A (01-14)-oriented surface of NiPtS2Br2 (P-3m1, no. 164) was studied in r2SCAN+rVV10, where its surface energy equals 0.6 J/m².